Simulation summary

We ran HSE on MnMgP2O7 in P-1 and found that its sizes of the largest moments within atomic spheres (Mn) is 4.24 μB.
We ran r²SCAN on LaSiBO5 in P31 and found that its field gradient Vzz (La) is -17.8 ×10²¹ V/m², its field gradient's asymmetry (La) is 0.40, its quadrupole coupling size (La) is 88.7 MHz, its highest NQR line (La) is 18.7 MHz, its field gradient Vzz (Si) is 4.01 ×10²¹ V/m² and its field gradient's asymmetry (Si) is 0.95.
We ran HSE on Cu2TlKCl4 in I222 and found that its calculated least direct gap is 4.17 eV, its calculated band gap with spin-orbit coupling is 3.40 eV and its calculated least direct gap with spin-orbit coupling is 3.40 eV.
When BaSr2F7 in C2/m is calculated with r²SCAN + SOC, the magnetic anisotropy constant is 0.012 MJ/m³, the magnetic anisotropy energy is 0.013 meV per magnetic atom and the spin magnetisation is 0.07 T.
We ran r²SCAN on AgLi2Rb3F9 in P-3m1 and found that its states at the Fermi level per eV per atom of its element (Ag 4d) is 2.13 and its states at the Fermi level per eV per atom of its element (F 2p) is 0.46.
When Pb2NaIO6 in Fm-3m is calculated with r²SCAN shifted to the HSE06 gap, the refractive index at long wavelengths is 2.16, the electronic permittivity is 4.66, the refractive index at 589 nm is 2.22, the Abbe number is 26, the onset of direct absorption at 1 per μm is 4.44 eV and the calculated onset above band gap is 0.17 eV.
When CeBaI4 in C2/c is calculated with r²SCAN+U, the band centre from the Fermi level (filled shells, I 5p) is -4.60 eV.
When Ba2CuSb3 in Fmmm is calculated with r²SCAN+rVV10, the nearest neighbours (Cu–Sb) is 2.50 Å and the nearest neighbours (Ba–Sb) is 3.52 Å.
We ran r²SCAN on Au6Cu5Mg in Immm and found that its unscreened plasma energy of free electrons is 7.99 eV, its least unscreened plasma energy over polarisations is 7.61 eV, its plasmonic quality −ε1/ε2 at 633 nm is 2.1, its sunlight absorbed by an opaque piece is 20 %, its daylight through a 10 nm film is 45 % and its width of hyperbolic range is 0.00 eV.
When CsB3O5 (cesium triborate) in P212121 is calculated with r²SCAN, the field gradient Vzz (Cs) is 6.50 ×10²¹ V/m², the field gradient's asymmetry (Cs) is 0.46, the quadrupole coupling size (Cs) is 0.539 MHz and the highest NQR line (Cs) is 0.113 MHz.
We ran r²SCAN on TcNa2Cl2F4 in C2/m and found that its net magnetic moment is 0.33 μB/atom.
When Ba3LaPu2O9 in P3m1 is calculated with r²SCAN+U, the electrons per atom (filled shells, Pu 6d) is 1.5, the band centre from the valence band top (filled shells, Pu 6d) is -3.65 eV, the electrons per atom (filled shells, Pu 5f) is 4.7, the band centre from the valence band top (filled shells, Pu 5f) is -1.66 eV, the electrons per atom (filled shells, O 2p) is 4.8 and the band centre from the valence band top (filled shells, O 2p) is -2.67 eV.